According to r2SCAN with semicore states, a Zn atom (bonded to 4 O at 1.89 to 2.02 Å) in In-Ga-Zn oxide (amorphous, 1:1:2 metal atomic ratio) (defect-free, quenched sample 8) (remark: such values missed their lab check; a learned potential made the glass) has a quadrupole coupling C_Q of ⁶⁷Zn of 20.8 MHz. According to r2SCAN meta-GGA, a Zn atom (bonded to 4 O; 3.92 Å from the defect) at an O vacancy holding one H (charge -1; as H on metal; the missing O was bonded to 3 In and 1 Zn; nearest metals Zn at 1.7 Å, In at 1.9 Å, In at 2.7 Å, Zn at 3.1 Å and In at 3.2 Å) in In-Ga-Zn oxide (amorphous, 5:1:6 metal atomic ratio) (remark: such values missed their lab check; a learned potential made the glass; metals trap two of the electrons, and in HSE06 such forms are almost never as stable as charge +1; the sign means little, as η is near 1) has a quadrupole coupling C_Q of ⁶⁷Zn of -12.5 MHz and a field-gradient asymmetry η of 0.92. At the r2SCAN meta-GGA level, a Zn atom (neighbours O at 1.96, 2.08, 2.09 and 2.22 Å; H at 1.88 Å; nearest metal Zn at 2.96 Å; 1.88 Å from the defect) at an O vacancy holding one H (charge +1; as H on metal; the missing O was bonded to 4 Zn; nearest metals Zn at 1.9 Å, Zn at 2.0 Å, Zn at 2.0 Å, Zn at 3.0 Å and Zn at 3.5 Å) in amorphous In-Zn oxide (In:Zn = 1:3) (remark: such values missed their lab check; a learned potential made the glass) shows a quadrupole coupling C_Q of ⁶⁷Zn of 13.5 MHz and a field-gradient asymmetry η of 0.67. At the r2SCAN meta-GGA level, a Zn atom (bonded to 4 O; 3.66 Å from the defect) (the higher in coupling of 2 such) at an O vacancy holding one H (charge -1; as H on metal; the missing O was bonded to 1 In and 3 Zn; nearest metals Zn at 1.9 Å, Zn at 2.0 Å, Zn at 2.1 Å, In at 2.6 Å and Zn at 3.1 Å) in In-Zn-O in the amorphous phase (In:Zn at. ratio 1:5) (remark: such values missed their lab check; a learned potential made the glass; metals trap two of the electrons, and in HSE06 such forms are almost never as stable as charge +1; the sign means little, as η is near 1) shows a quadrupole coupling C_Q of ⁶⁷Zn of -11.7 MHz and a field-gradient asymmetry η of 0.91. At the HSE06 on r2SCAN geometries level, a Zn atom (bonded to 4 O; 3.84 Å from the defect) at an O vacancy holding one H (charge -1; as H on metal; the missing O was bonded to 1 Ga and 2 Zn; nearest metals Zn at 1.3 Å, Zn at 2.0 Å, Ga at 2.7 Å, Ga at 3.2 Å and Ga at 3.4 Å) in amorphous Ga-Zn oxide (Ga:Zn = 1:2) (remark: such values missed their lab check; a learned potential made the glass; metals trap two of the electrons, and in HSE06 such forms are almost never as stable as charge +1) shows a quadrupole coupling C_Q of ⁶⁷Zn of 27.2 MHz. According to r2SCAN meta-GGA, a Zn atom (bonded to 4 O; to 5 O without the defect; 3.02 Å from the defect) at interstitial H (charge -1; as a hydroxyl; nearest metals Zn at 2.4 Å, Zn at 2.5 Å, In at 2.9 Å, Zn at 3.0 Å and In at 3.1 Å) in In-Zn-O in the amorphous phase (In:Zn at. ratio 1:2) (remark: such values missed their lab check; a learned potential made the glass; it may ionize in a larger cell; metals trap two of the electrons, and in HSE06 such forms are almost never as stable as charge +1; includes a lasting rearrangement of the glass) has a quadrupole coupling C_Q of ⁶⁷Zn of 28.5 MHz and a field-gradient asymmetry η of 0.34. At the LAK on r2SCAN geometries level, a Zn atom (bonded to 4 O at 1.90 to 2.07 Å) in amorphous Ga-Zn oxide (Ga:Zn = 1:5) (defect-free, quenched sample 7) (remark: such values missed their lab check; a learned potential made the glass) shows a quadrupole coupling C_Q of ⁶⁷Zn of 23.9 MHz. According to HSE06 on r2SCAN geometries, a Zn atom (bonded to 4 O; 3.35 Å from the defect) at an O vacancy (charge 0; the missing O was bonded to 3 In and 1 Zn; nearest metals In at 2.0 Å, In at 2.2 Å, In at 2.5 Å, Zn at 3.3 Å and In at 3.5 Å) in amorphous In-Zn oxide (In:Zn = 5:1) (remark: such values missed their lab check; a learned potential made the glass; it may ionize in a larger cell) has a quadrupole coupling C_Q of ⁶⁷Zn of 36.4 MHz. At the r2SCAN meta-GGA level, a Zn atom (bonded to 4 O; 2.58 Å from the defect) at interstitial H (charge -1; as a hydroxyl; nearest metals Zn at 2.5 Å, Zn at 2.6 Å, Zn at 2.6 Å, Ga at 2.7 Å and In at 2.7 Å) in In-Ga-Zn oxide (amorphous, 2:1:3 metal atomic ratio) (remark: such values missed their lab check; a learned potential made the glass; it may ionize in a larger cell; metals trap two of the electrons, and in HSE06 such forms are almost never as stable as charge +1) shows a quadrupole coupling C_Q of ⁶⁷Zn of 26.3 MHz and a field-gradient asymmetry η of 0.50. According to LAK on r2SCAN geometries, a Zn atom (bonded to 4 O; to 5 O without the defect; 2.64 Å from the defect) at an O vacancy holding one H (charge +1; as H on metal; the missing O was bonded to 1 In, 1 Ga and 2 Zn; nearest metals Ga at 1.8 Å, Zn at 2.0 Å, In at 2.5 Å, Zn at 2.6 Å and Ga at 3.2 Å) in In-Ga-Zn oxide (amorphous, 1:1:4 metal atomic ratio) (remark: such values missed their lab check; a learned potential made the glass) has a quadrupole coupling C_Q of ⁶⁷Zn of 36.8 MHz. According to r2SCAN meta-GGA, a Zn atom (bonded to 4 O; 2.97 Å from the defect) at an O vacancy with one H 4.6 Å away (charge -1; as H on metal; the missing O was bonded to 3 In and 1 Zn; the metals nearest to the vacant site are In at 1.7 Å, In at 2.3 Å, In at 2.5 Å, In at 2.5 Å and Zn at 3.5 Å) in In-Zn-O in the amorphous phase (In:Zn at. ratio 1:1) (remark: such values missed their lab check; a learned potential made the glass; it may ionize in a larger cell; metals trap two of the electrons, and in HSE06 such forms are almost never as stable as charge +1; the sign means little, as η is near 1) has a quadrupole coupling C_Q of ⁶⁷Zn of 15.5 MHz and a field-gradient asymmetry η of 1. According to r2SCAN meta-GGA, a Zn atom (bonded to 4 O; 3.50 Å from the defect) at interstitial H (charge -1; as H on metal; nearest metals Ga at 1.7 Å, Zn at 1.7 Å, Zn at 2.7 Å, Ga at 3.3 Å and Ga at 3.3 Å) in InGaZnO₄ in the amorphous phase (remark: such values missed their lab check; a learned potential made the glass; usually not the lowest form at this charge; includes a lasting rearrangement of the glass) has a quadrupole coupling C_Q of ⁶⁷Zn of 31.5 MHz and a field-gradient asymmetry η of 0.43. At the HSE06 on r2SCAN geometries level, a Zn atom (bonded to 4 O; 3.35 Å from the defect) at an O vacancy with one H 3.0 Å away (charge -1; as H on metal; the missing O was bonded to 1 Ga and 2 Zn; the metals nearest to the vacant site are Ga at 1.6 Å, Zn at 1.7 Å, Zn at 2.0 Å, Zn at 3.0 Å and Zn at 3.2 Å) in In-Ga-Zn oxide (amorphous, 5:1:3 metal atomic ratio) (remark: such values missed their lab check; a learned potential made the glass; it may ionize in a larger cell; metals trap two of the electrons, and in HSE06 such forms are almost never as stable as charge +1) shows a quadrupole coupling C_Q of ⁶⁷Zn of 17.2 MHz. According to LAK on r2SCAN geometries, a Zn atom (bonded to 4 O; 3.40 Å from the defect) at an O vacancy with one H 2.2 Å away (charge -1; as H on metal; the missing O was bonded to 1 In, 1 Ga and 2 Zn; the metals nearest to the vacant site are Zn at 1.4 Å, Ga at 1.5 Å, Zn at 2.0 Å, In at 2.4 Å and Zn at 3.4 Å) in In-Ga-Zn oxide (amorphous, 4:2:3 metal atomic ratio) (remark: such values missed their lab check; a learned potential made the glass; it may ionize in a larger cell; metals trap two of the electrons, and in HSE06 such forms are almost never as stable as charge +1) has a quadrupole coupling C_Q of ⁶⁷Zn of 8.0 MHz. According to LAK on r2SCAN geometries, a Zn atom (bonded to 4 O; 3.07 Å from the defect) at an O vacancy holding one H (charge +1; as H on metal; the missing O was bonded to 1 Ga and 3 Zn; nearest metals Ga at 1.9 Å, Zn at 2.1 Å, Zn at 2.7 Å, Ga at 2.8 Å and Zn at 3.1 Å) in amorphous Ga-Zn oxide (Ga:Zn = 1:1) (remark: such values missed their lab check; a learned potential made the glass) has a quadrupole coupling C_Q of ⁶⁷Zn of 23.5 MHz. At the LAK on r2SCAN geometries level, a Zn atom (bonded to 4 O; 3.98 Å from the defect) at an O vacancy with one H 3.5 Å away (charge -1; as H on metal; the missing O was bonded to 2 Ga and 1 Zn; the metals nearest to the vacant site are Ga at 1.3 Å, Ga at 1.8 Å, Zn at 2.1 Å, Ga at 3.2 Å and Ga at 3.5 Å) in Ga-Zn-O in the amorphous phase (Ga:Zn at. ratio 2:1) (remark: such values missed their lab check; a learned potential made the glass; metals trap two of the electrons) shows a quadrupole coupling C_Q of ⁶⁷Zn of 37.4 MHz.